{"formula": "gas-phase dissociation GeH2(NHMe2) → GeH2 + HNMe2", "xc": "PBE0-D3(BJ)//ωB97X-D3(BJ)", "remark": "not checked against measurements", "bond dissociation energy at 0 K [eV]": 1.25}
{"formula": "amorphous In-Ga oxide (In:Ga = 1:2)", "case": "Ga atom (with a share of the trapped electrons; neighbours O at 1.90, 1.92 and 1.94 Å; nearest metal Ga at 2.42 Å; 1.83 Å from the defect) at an O vacancy (charge 0; the missing O was bonded to 4 Ga; nearest metals Ga at 1.8 Å, Ga at 2.1 Å, Ga at 2.3 Å, Ga at 2.3 Å and Ga at 3.2 Å)", "xc": "LAK ΔSCF on r2SCAN geometries", "remark": "not checked against measurements; a learned potential made the glass", "core-level Ga 2p binding-energy shift (relative to its element's mean in the defect-free film) [eV]": -0.13}
{"formula": "a free-standing (111) film of 5 cation layers cut from cubic (fluorite, Fm-3m) CeO2", "case": "with 1 H2O taken up on each face per 51 Å² cell", "xc": "one-shot HSE06 on r2SCAN+rVV10 orbitals and geometries", "remark": "not checked against measurements; sensitive to the arrangement of H; one-shot gaps come out too wide in this compound; the k-mesh can miss a band edge", "electron affinity (mean of both faces) [eV]": 2.80, "calculated band gap (counting any surface states) [eV]": 4.42}
{"formula": "gaseous TaO(OH)⁺", "case": "doublet, cation of: hydroxooxotantalum", "xc": "ωB97X-D3(BJ)", "shortest Ta-O distance (center to ligand) [Å]": 1.673, "longest Ta-O distance (center to ligand) [Å]": 1.820, "O-Ta-O angle [degrees]": 106}
{"formula": "N on O's site in amorphous In-Ga oxide (In:Ga = 3:1)", "case": "at an O site originally bonded to Ga at 1.82 Å, In at 2.23 Å, In at 2.24 Å, Fermi level at the conduction band minimum, against ½N2 and ½O2", "xc": "r2SCAN", "remark": "a learned potential made the glass; not checked against measurements, and a related check on crystals missed; a single hole may be bound too weakly; one site in one model", "formation energy (charge 0) [eV]": 4.42}
{"formula": "polar orthorhombic (Pca21) HfO2 with Si on 3.12% of the cation sites", "case": "fully relaxed, one Hf31SiO64 SQS, uniform shift-across (SA) switching path through Pbcm, O passing through the cation planes", "xc": "HSE06 on r2SCAN+rVV10 geometries", "calculated band gap (at the transition state) [eV]": 5.68}
{"formula": "monoclinic HfO2", "sg": "P21/c", "case": "Sc on Hf's site, charge 0, spin 1/2, about C1 symmetry, nucleus: O with 2 Hf at 2.02 to 2.10 Å and 1 Sc at 2.05 Å, 2.76 Å from the atom with the most spin", "xc": "DD-PBE0 on HSE06 geometries", "remark": "a lower, rearranged state exists", "isotropic ¹⁷O hyperfine coupling a [MHz]": -5.95, "axial ¹⁷O hyperfine coupling b (A∥ = a + 2b) [MHz]": -6.30, "quadrupole coupling eQVzz/h of ¹⁷O [MHz]": 0.73, "net spin on the atom (in its Voronoi cell) [electrons]": 0.036}
{"formula": "a-InGaZnO (In:Ga:Zn = 2:1:2)", "case": "In atom (with a share of the trapped electrons; neighbours O at 2.16, 2.24, 2.24, 2.29 and 2.43 Å; nearest metal Zn at 2.66 Å; 2.57 Å from the defect) at interstitial H (charge -1; as a hydroxyl; nearest metals Zn at 2.5 Å, In at 2.6 Å, Ga at 2.6 Å, Zn at 2.6 Å and Zn at 2.7 Å)", "xc": "HSE06 ΔSCF on r2SCAN geometries", "remark": "not checked against measurements; a learned potential made the glass; it may ionize in a larger cell; metals trap two of the electrons, and in HSE06 such forms are almost never as stable as charge +1; without the cell's charged background, about 0.2 eV higher per unit of positive charge", "core-level In 3d binding-energy shift (relative to its element's mean in the defect-free film) [eV]": -0.78}
{"formula": "Ru (0001), bare", "case": "reaction [C5H7O2]* + Ru(cymene)(chd) → [C5H7O2]Ru(cymene)* + chd (Ru(cymene)(chd) = (1,3-cyclohexadiene)(p-cymene)ruthenium) at a full inhibitor layer of acetylacetone (enol) (bound by Hacac → C5H7O2* + ½ H2; 2.5 per nm²), less one molecule per cell,, 1.57 nm² surface unit cell, gas-phase pressure of 10 Pa", "xc": "transition-state theory on rev-vdW-DF2//r2SCAN+rVV10", "remark": "not checked against measurements; from a constrained structure, not a true saddle; the true top may be higher; with estimated vibrations", "log10 of the rate constant of the reaction from the adsorbed state in s⁻¹ (250 °C)": 1.8}
{"formula": "gaseous Se(NH2)", "case": "name: amidoselenium", "xc": "r2SCAN-D4//ωB97X-D3(BJ)", "remark": "not checked against measurements", "vertical ionization energy [eV]": 8.65, "adiabatic ionization energy [eV]": 8.60, "vertical electron affinity [eV]": 0.75, "adiabatic electron affinity [eV]": 1.28, "anion vertical detachment energy [eV]": 1.53}
{"formula": "cubic ScAl2", "sg": "Fd-3m, cubic", "case": "V_Al", "xc": "RPBE + transition-state theory with r2SCAN vibrations", "remark": "the same calculation in r2SCAN missed its lab check on diffusion in compounds", "log10 of the defect's own diffusion coefficient in cm²/s at 300 °C": -6.5}
{"formula": "polar o-phase (Pca21) ZrO2 (100) film with 6 layers of metal ions and vacuum on both sides", "case": "polar axis along c, 1 H2O adsorbed on each surface per 26 Å² cell", "xc": "LDA on r2SCAN+rVV10 geometries", "remark": "not checked against measurements; sensitive to the arrangement of H", "magnitude of the difference between its faces' vacuum levels [eV]": 0.00}
{"formula": "SiO2(101) (α-cristobalite, 4.9 Si-H/nm²)", "case": "MoCl5 adsorbed, 1.63 nm² surface unit cell", "xc": "optB88-vdW//r2SCAN+rVV10", "remark": "not checked against measurements", "molecular adsorption energy (negative if bound) [eV]": -0.60}
{"formula": "unsupported (001) slab of rutile TiO2 (space group P42/mnm) containing 10 cation layers", "case": "(2×2) surface cell of 84 Å², 8 H2O adsorbed per side", "xc": "LDA on r2SCAN+rVV10 geometries", "remark": "not checked against measurements; sensitive to the arrangement of H", "magnitude of the difference between its faces' vacuum levels [eV]": 0.01}
{"formula": "elemental silicon (Si)", "case": "Si_i, charge -1, spin 1/2, about C2v symmetry, nucleus: Si with 5 Si at 2.35 to 2.46 Å, 2.46 Å from the atom with the most spin, mean of 2 alike", "xc": "DD-PBE0 on HSE06 geometries", "remark": "probably depends on the cell's size; sensitive to the k-mesh", "net spin on the atom (in its Voronoi cell) [electrons]": 0.022}
{"formula": "initially clean RuAl(110) after adsorption of 16.0 O atoms per nm²", "case": "removal of one surface atom as AlO(g), surface unit cell of 1.00 nm²", "xc": "RPBE//r2SCAN+rVV10", "remark": "not checked against measurements; a rebuilt layer, which a real surface needn't reach; an upper bound; r2SCAN+rVV10's magnetism here may be an artefact", "removal energy (at the easiest site found, with any ligands taken from the surface) [eV]": 6.12}
{"formula": "the gas-phase silylation NbBr5 + SiH4 → Nb(SiH3)Br4 + HBr", "xc": "ωB97X-D3(BJ)", "Nb-Si distance (new bond in the first product) [Å]": 2.60, "Nb-Si Mayer bond order (new bond in the first product)": 0.94, "Hirshfeld charge on the Nb in the first product [e]": 0.53, "H-Br distance (new bond in the second product) [Å]": 1.42, "H-Br Mayer bond order (new bond in the second product)": 0.99}
{"formula": "wurtzite Al0.75Sc0.25N with B on 12.5% of the cation sites", "case": "stress-free, one quasi-random Al30Sc12B6N48 cell", "xc": "r2SCAN+rVV10", "mean Bader charge of Al [e]": 2.49, "mean Bader charge of B [e]": 2.25, "mean Bader charge of Sc [e]": 1.89, "mean Bader charge of N [e]": -2.31}
{"formula": "pair of neutral N and Rb atoms in vacuum", "case": "lowest-lying state found, unrestricted orbitals", "xc": "scalar-relativistic MP2", "remark": "unlike r2SCAN's", "net number of unpaired spins (1.8 Å apart)": 0.00}
{"formula": "amorphous InGaZnO4 quenched at 270 K/ps", "case": "In atom (bonded to 5 O; 3.51 Å from the defect) at an O vacancy (charge +2; the missing O was bonded to 2 In and 2 Zn; nearest metals In at 2.4 Å, Zn at 2.4 Å, In at 2.4 Å, Zn at 2.5 Å and Zn at 3.2 Å)", "xc": "r2SCAN", "remark": "not checked against measurements; a learned potential made the glass; without the cell's charged background, about 0.2 eV higher per unit of positive charge; with the core hole its sign may differ", "initial-state In 1s binding-energy shift (relative to its element's mean in the defect-free film) [eV]": 0.58, "initial-state In 1s binding-energy shift (relative to the same atom without the defect) [eV]": 0.01}
{"formula": "amorphous In-Zn-O with In:Zn = 1:2", "case": "In atom (with a share of the trapped electrons; neighbours O at 2.22, 2.22, 2.35 and 2.43 Å; nearest metal Zn at 2.69 Å; 1.93 Å from the defect) at an O vacancy holding one H (charge -1; as H on metal; the missing O was bonded to 1 In and 3 Zn; nearest metals In at 1.9 Å, Zn at 1.9 Å, Zn at 2.3 Å, Zn at 2.4 Å and Zn at 3.6 Å)", "xc": "r2SCAN", "remark": "a learned potential made the glass; it may ionize in a larger cell; metals trap two of the electrons, and in HSE06 such forms are almost never as stable as charge +1", "gain of s electrons in the atom's sphere (relative to the same atom without the defect)": 0.25}
{"formula": "gallium(III) antimonide (GaSb)", "case": "Y_Ga", "xc": "r2SCAN+rVV10", "Bader charge of the Y atom (defect charge 0) [e]": 1.67}
{"formula": "a regular Ge-O bond near the interface of GeO2 on Ge(001)", "case": "1.4 Å into the amorphous GeO2 from interface 1, total charge 0, reaction: Ge-O + HF → Ge-F + H-O", "xc": "HISS", "remark": "one path at one site in one model; may include a change elsewhere in the stack; the reactants have a lower arrangement; not checked against measurements", "energy of the initial state relative to the neutral site alone and HF in the gas [eV]": -0.12}
{"formula": "gas-phase reaction Ru(C6H6)(tmm) → Ru(C6H6) + tmm", "case": "tmm: trimethylenemethane", "xc": "optB88-vdW//PBE0-D3(BJ)", "remark": "not checked against measurements; a species has a lower, rearranged form", "reaction enthalpy at 298 K [kJ/mol]": 498.8}